{"formula": "ZrCrSc2S6", "sg": "R3, #146", "xc": "DFT-r2SCAN", "absolute value of the nuclear quadrupole coupling constant of zirconium [MHz]": 2.63, "highest nuclear quadrupole resonance frequency of zirconium [MHz]": 0.789}
{"formula": "Sn(AsO4)(OH)", "sg": "P-1", "xc": "r2SCAN shifted to the HSE06 gap", "static index of refraction (electronic only)": 1.72, "ion-clamped dielectric constant": 2.97, "index of refraction n for 589 nm light": 1.75, "Δn(λ → ∞)": 0.031, "birefringence (λ = 589 nm)": 0.032, "Abbe value": 46}
{"formula": "Ag15In4Sn", "sg": "P4/mmm", "xc": "DFT-r2SCAN", "absorption cross section per particle volume (C_abs/V) for a small sphere immersed in water, 400 to 700 nm [μm²/μm³]": 20, "absorption cross section per particle volume (C_abs/V) for a small sphere immersed in water, 700 to 1350 nm [μm²/μm³]": 1.6}
{"formula": "Ba2Cu2SbO6", "sg": "C2/m", "xc": "r2SCAN+U", "Drude plasma frequency [eV]": 1.29, "root-mean-square Fermi velocity [×10⁵ m/s]": 1.73, "electrical resistivity times electron MFP [×10⁻¹⁶ Ω m²]": 51.9, "smallest intraband plasma frequency [eV]": 0.31, "maximum plasma frequency [eV]": 2.15, "resistivity scaling figure of merit ρλ for the best axis [×10⁻¹⁶ Ω m²]": 18.9}
{"formula": "HfLaAs2", "sg": "R-3m, #166", "xc": "DFT-r2SCAN", "remark": "metallic, and in good metals electrons carry most of the heat", "electronic heat conductivity λe at 300 K by the Wiedemann–Franz–Lorenz law [W/mK]": 33, "bulk-to-shear modulus ratio": 1.68, "longitudinal acoustic velocity [km s⁻¹]": 4.65, "sound velocity vT (shear mode) [km s⁻¹]": 2.68, "average sound speed v_avg [km s⁻¹]": 2.97, "Debye temperature (ΘD) [K]": 307, "κph,min [W/mK]": 0.67}
{"formula": "C2H8Br2N2Zn", "sg": "Ima2", "xc": "r2SCAN+rVV10 shifted to the HSE06 gap", "index of refraction for a-polarized light (589 nm)": 1.73, "b-axis refractive index at 589 nm": 1.79, "real part of the refractive index for E ∥ c at 589 nm": 1.76}
{"formula": "HgZnS2", "sg": "Pnma", "xc": "r2SCAN+rVV10 shifted to the HSE06 gap", "index of refraction for a-polarized light (589 nm)": 2.85, "b-axis refractive index at 589 nm": 3.01, "real part of the refractive index for E ∥ c at 589 nm": 2.59}
{"formula": "erbium bismuthide", "sg": "Fm-3m, #225", "xc": "r2SCAN+rVV10", "real part ε1 of the complex permittivity for 633 nm light": 9.8, "absorptive part ε2 of the complex permittivity for 633 nm light": 13}
{"formula": "Ca2Cu3Zn4", "sg": "Fmmm", "xc": "DFT-r2SCAN", "shortest Cu–Cu distance [Å]": 2.55, "shortest Cu–Zn bond length [Å]": 2.57, "shortest Ca–Zn bond length [Å]": 3.00}
{"formula": "KBeAs", "sg": "Pnma", "xc": "DFT-r2SCAN", "absolute value of the nuclear quadrupole coupling constant of beryllium [MHz]": 1.07, "highest nuclear quadrupole resonance frequency of beryllium [MHz]": 0.541, "zz component of the As electric-field-gradient tensor in its principal axis system [×10²¹ V/m²]": 3.75, "η of the EFG at As": 0.64, "absolute value of the nuclear quadrupole coupling constant of arsenic [MHz]": 28.2, "highest nuclear quadrupole resonance frequency of arsenic [MHz]": 15.1}
{"formula": "Bi3Sn4In4", "sg": "P-1, #2", "xc": "r2SCAN+rVV10", "In 5s electron count per atom (filled states)": 1.3, "occupied In 5s band center relative to the Fermi level [eV]": -4.99, "In 5p electron count per atom (filled states)": 1.8, "occupied In 5p band center relative to the Fermi level [eV]": -3.68, "Sn 5s electron count per atom (filled states)": 1.5, "occupied Sn 5s band center relative to the Fermi level [eV]": -6.84}
{"formula": "gallium niobate", "sg": "I41md, #109", "xc": "DFT-r2SCAN", "single-crystal elastic constant C11 [GPa]": 424, "single-crystal elastic constant C12 [GPa]": 51.7, "single-crystal elastic constant C13 [GPa]": 162, "single-crystal elastic constant C33 [GPa]": 417, "single-crystal elastic constant C44 [GPa]": 91.7, "single-crystal elastic constant C66 [GPa]": 50.1}
{"formula": "Cr3Mo3Ge2", "sg": "Pmm2, #25", "xc": "DFT-r2SCAN", "mean Bader effective charge QB of Mo [e]": 0.07, "mean Bader effective charge QB of Cr [e]": 0.45, "mean Bader effective charge QB of Ge [e]": -0.78}
{"formula": "Cs2PdBr2F4", "sg": "I4/mmm", "xc": "r2SCAN+rVV10", "F 2p electron count per atom (filled states)": 5.6, "band center ε_2p − E_VBM of occupied F states [eV]": -2.98}
{"formula": "Sr2Sn", "sg": "Pnma", "xc": "DFT-r2SCAN", "mean Sr Bader volume [Å³]": 24.3, "mean Sn Bader volume [Å³]": 66.2}
{"formula": "PdIrLa2P2O2", "sg": "P-4m2, #115", "xc": "DFT-r2SCAN", "shortest Ir–P bond length [Å]": 2.38, "shortest La–O bond length [Å]": 2.38, "shortest Pd–P bond length [Å]": 2.38}